Li2Al2SeS3 in #38 (ordered P1 structure with 50% unlike-atom pairs) was studied in BLYP (remark: doubtful: it includes the strain energy of another functional's geometry), where its energy relative to the C2 order equals 124.0 meV/atom.